Computed values

crystal; space group; theory; average volume per atom [Å³ per atom]
Rh6PtCu; C2/m; DFT (PBEsol); 13.5